Calculated properties

crystal	symmetry	system	functional	result
orthorhombic ordered GaP$_{0.8}$Sb$_{0.2}$	Imm2, #44	-0.5% (100) biaxial strain	DFT-HSE06	longest Sb–X distance (X = first-shell neighbor) 2.606 Å; (100) out-of-plane strain 0.260 %
orthorhombic GaAl$_{3}$AsSb$_{3}$	Amm2, #38	at p = 1 GPa	DFT-HSE06	longest Sb–X distance (X = first-shell neighbor) 2.660 Å; relative volume change -1.633 %
monoclinic In$_{2}$AlPSb$_{2}$	Cm, #8	at p = 2 GPa	DFT-HSE06	longest Sb–X distance (X = first-shell neighbor) 2.798 Å; relative volume change -3.289 %
orthorhombic Ga$_{2}$NSb	Pmc2$_{1}$, #26	-	DFT-r2SCAN	longest Sb–X distance (X = first-shell neighbor) 2.685 Å